Compound; Symmetry; Functional; Result
ZnTlKSiTe₄(110); I222; r2SCAN; ionization potential 4.0 eV
SeO₂; P4₂/mbc; r2SCAN; bulk elastic modulus 25 GPa